amorphous Ga-Zn oxide (Ga:Zn = 1:1), Zn atom (neighbours O at 1.97, 2.07, 2.08 and 2.22 Å; H at 1.65 Å; nearest metal Zn at 2.97 Å; 1.65 Å from the defect) at interstitial H (charge -1; as H on metal; nearest metals Zn at 1.7 Å, Zn at 1.8 Å, Ga at 3.0 Å, Ga at 3.1 Å and Ga at 3.1 Å)
functional: HSE06 on r2SCAN geometries
remark: such values missed their lab check; a learned potential made the glass; usually not the lowest form at this charge
⁶⁷Zn quadrupolar coupling constant C_Q: -25.3 MHz
electric field gradient asymmetry parameter: 0.65

amorphous In-Ga-Zn oxide (In:Ga:Zn = 2:1:3), Zn atom (bonded to 5 O; 3.38 Å from the defect) at an O vacancy holding one H (charge +1; as H on metal; the missing O was bonded to 1 In and 2 Zn; nearest metals Zn at 1.8 Å, In at 2.0 Å, Zn at 2.6 Å, Zn at 3.4 Å and Zn at 3.4 Å)
functional: r2SCAN
remark: such values missed their lab check; a learned potential made the glass
⁶⁷Zn quadrupolar coupling constant C_Q: 7.1 MHz
electric field gradient asymmetry parameter: 0.61

amorphous In-Zn mixed oxide with a molar In-to-Zn ratio of 1:5, Zn atom (bonded to 4 O; to 5 O without the defect; 2.46 Å from the defect) at an O vacancy (charge +2; the missing O was bonded to 4 Zn; nearest metals Zn at 2.0 Å, Zn at 2.1 Å, Zn at 2.3 Å, Zn at 2.5 Å and Zn at 3.3 Å)
functional: LAK on r2SCAN geometries
remark: such values missed their lab check; a learned potential made the glass; includes a lasting rearrangement of the glass
⁶⁷Zn quadrupolar coupling constant C_Q: 42.1 MHz

amorphous oxide with a metal composition of In:Ga:Zn = 1:2:1, Zn atom (bonded to 5 O; to 4 O without the defect; 3.82 Å from the defect) at an O vacancy holding two H (charge 0; as two H on metals; the missing O was bonded to 2 In, 1 Ga and 1 Zn; nearest metals Zn at 2.1 Å, In at 2.2 Å, Ga at 2.3 Å, In at 2.4 Å and In at 3.3 Å)
functional: LAK on r2SCAN geometries
remark: such values missed their lab check; a learned potential made the glass
⁶⁷Zn quadrupolar coupling constant C_Q: -24.3 MHz